compound  symmetry  method  calculated energy band gap [eV]
monoclinic HgZn2Se3  Cc  hybrid DFT (HSE06)  1.4